{"compound": "Ru(0001) (clean)", "system": "band of the skeletal bend at C bonded to O and W (mixed with the skeletal bend at W bonded to five C and four Ru; the higher in wavenumber of 2 such; 5 modes per cell) at the reacting site after the step W(CO)6 → W(CO)5* + CO*, cell area 1.0 nm²", "method": "r2SCAN+rVV10", "remark": "not checked against measurements; the product may have lower forms", "IR intensity per cell from the dynamic dipole normal to the surface [km/mol]": 26}
{"compound": "β-Si3N4(0001) with 6.0 NH2/nm² and 6.0 NH/nm²", "system": "band of the Si-N stretch of NH2 bonded to Si (mixed with the motion of the slab's own bonds; 5 modes per cell) at the reacting site before the step Mo(CO)6 → Mo(CO)5* + CO, cell area 1.5 nm²", "method": "PBEsol", "remark": "not checked against measurements; rough, from few k-points", "IR intensity per cell summed over both in-plane directions [km/mol]": 500}
{"compound": "hydroxylated α-Al2O3(0001) slab bearing 15.3 bridging OH per square nanometer of surface", "system": "band of the O-H stretch of weakly hydrogen-bonded OH bonded to two Al (the higher in wavenumber of 2 such; one mode per cell) at the reacting site before the step O-SiMe3* + ZnEt2 → O-ZnEt* + SiMe3Et (earlier: SiMe3(NMe2) binds at O-H and loses NMe2 as HNMe2), cell area 1.4 nm²", "method": "rev-vdW-DF2", "remark": "not checked against measurements", "IR intensity per cell from the dynamic dipole normal to the surface [km/mol]": 53}
{"compound": "α-cristobalite SiO2(101) with 4.9 single silanols per nm²", "system": "band of the Si-O stretch of OH bonded to Hf and Si (one mode per cell) at the reacting site after the step O-HfBr3* + H2O → O-HfBr2(OH)* + HBr (earlier: HfBr4 binds at O-H and loses Br as HBr), 1.6 nm² cell", "method": "PBEsol", "remark": "not checked against measurements; the product may have lower forms", "IR intensity per cell from the dynamic dipole normal to the surface [km/mol]": 39}
{"compound": "a-InGaZnO4 with 6.9 surface OH sites per nm²", "system": "band of the umbrella of SiH3 bonded to O (mixed with the antisymmetric deformation of SiH3 bonded to O; one mode per cell) at the reacting site before the step O-SiH3* + H2O → O-SiH2(OH)* + H2 (earlier: SiH3(NiPr2) binds at O-H and loses NiPr2 as HNiPr2), cell area 1.2 nm²", "method": "rev-vdW-DF2", "remark": "not checked against measurements; one small patch, and a learned potential made the glass", "IR intensity per cell from the dynamic dipole normal to the surface [km/mol]": 17}
{"compound": "Si0.5Ge0.5(100)-(2×1), with one H on each dimer atom", "system": "band of the bend of GeH bonded to Ge and two Si (2 modes per cell) at the reacting site after the step Si-H* + Hf(NEtMe)4 → Si-Hf(NEtMe)3* + HNEtMe, 1.2 nm² cell", "method": "r2SCAN+rVV10", "remark": "not checked against measurements; one random arrangement of the alloy; the product may have lower forms", "IR intensity per cell from the dynamic dipole normal to the surface [km/mol]": 0.1}
{"compound": "Co(0001) (clean)", "system": "band of the Mo-O stretch of O bonded to Co and Mo (one mode per cell) at the reacting site after the step MoO2Cl2 → MoO2Cl* + Cl*, cell area 0.8 nm²", "method": "rev-vdW-DF2", "remark": "not checked against measurements; the product may have lower forms", "IR intensity per cell from the dynamic dipole normal to the surface [km/mol]": 1.7}
{"compound": "Ir(111) (clean)", "system": "band of the Al-Cl stretch of Cl bonded to Al (one mode per cell) at the reacting site after the step AlCl3 → AlCl2* + Cl*, cell area 1.0 nm²", "method": "PBEsol", "remark": "not checked against measurements; the product may have lower forms", "IR intensity per cell from the dynamic dipole normal to the surface [km/mol]": 55}
{"compound": "Al(111) (clean)", "system": "band of the bend of CH bonded to Al and two C (mixed with the bend of CH bonded to two C; one mode per cell) at the reacting site after the step RuCp2 → Ru(C5H5)* + C5H5*, cell area 1.1 nm²", "method": "rev-vdW-DF2", "remark": "not checked against measurements; the product may have lower forms", "IR intensity per cell from the dynamic dipole normal to the surface [km/mol]": 0.0}
{"compound": "fully H-covered Ge(111) surface (one terminal H per first-layer Ge)", "system": "band of the rock of CH3 bonded to N (the 2nd highest in wavenumber of 3 such; 3 modes per cell) at the reacting site after the step Ge-H* + Hf(NMe2)4 → Ge-Hf(NMe2)3* + HNMe2, cell area 1.2 nm²", "method": "r2SCAN+rVV10", "remark": "not checked against measurements; the product may have lower forms", "IR intensity per cell from the dynamic dipole normal to the surface [km/mol]": 4.6}
{"compound": "H/Si(100)-(2×1) at 1 ML coverage (one H on each dimerized Si)", "system": "band of the O-C stretch of CH3 bonded to O (the lower in wavenumber of 2 such; one mode per cell) at the reacting site after the step Si-H* + Hf(OMe)4 → Si-Hf(OMe)3* + MeOH, cell area 1.2 nm²", "method": "rev-vdW-DF2", "remark": "not checked against measurements; the product may have lower forms", "IR intensity per cell from the dynamic dipole normal to the surface [km/mol]": 0.7}
{"compound": "bare (10-10) facet of AlN", "system": "band of the rock of CH3 bonded to N (the higher in wavenumber of 2 such; 4 modes per cell) at the reacting site after the step Hf(NMe2)4 → Hf(NMe2)3* + NMe2*, cell area 0.9 nm²", "method": "PBEsol", "remark": "not checked against measurements; the product may have lower forms", "IR intensity per cell from the dynamic dipole normal to the surface [km/mol]": 37}
{"compound": "Rh(111) (clean)", "system": "band of the symmetric Rh-C stretch of CH3 bonded to two Rh (one mode per cell) at the reacting site after the step AlMe3 → AlMe2* + Me*, cell area 1.0 nm²", "method": "r2SCAN+rVV10", "remark": "not checked against measurements; the product may have lower forms", "IR intensity per cell from the dynamic dipole normal to the surface [km/mol]": 0.2}
{"compound": "(-111) facet of monoclinic ZrO2 hydroxylated to 4.5 bridging OH sites per nm²", "system": "band of the O-H stretch of OH bonded to Hf and two Zr (one mode per cell) at the reacting site after the step O-H* + O-HfCl3* → (O)2HfCl2* + HCl (earlier: HfCl4 binds at O-H and loses Cl as HCl), cell area 1.3 nm²", "method": "rev-vdW-DF2", "remark": "not checked against measurements; the product may have lower forms", "IR intensity per cell from the dynamic dipole normal to the surface [km/mol]": 6.9}